DFT results

At the PBEsol+SOC level, Ni2PbPt in I-4m2, No. 119 shows an electronic density of states near the Fermi level (within about 0.2 eV) of 0.821 states/eV per atom.

According to r²SCAN, CaMg3Se4 in Cm (-2.4% uniaxial strain along [010]) has a lowest zone-center optical phonon frequency (negative if imaginary) of 37.54 cm⁻¹, an average ε_∞ of 4.147 and a static refractive index n(0) averaged over directions of 2.036.

According to r²SCAN, Nb2MoRu4Cu in P4/mmm has an electronic density of states near the Fermi level (within about 0.2 eV) of 0.568 states/eV per atom.

According to r²SCAN+D3(BJ), As2OSe2 in C2/m, No. 12 (remark: without LO-TO splitting) has a highest-frequency Γ mode without LO–TO splitting of 645 cm⁻¹.